Compound & Space group & Theory & Onset of strong absorption (10 per μm) [eV] & Reflectance at 589 nm [%] & Refractive index at 589 nm & Extinction coefficient at 589 nm & Refractive index at 193 nm & Extinction coefficient at 193 nm \\
\hline
orthorhombic LaN2OTa & Fmmm & DFT (PBEsol) & 1.494 & 33.77 & 3.489 & 0.960 & 2.407 & 1.223 \\
monoclinic ordered CsRb2Au3Sb0.5As1.5 & Pm & HSE06 hybrid DFT & 2.306 & 33.41 & 3.720 & 0.259 & 1.263 & 1.299 \\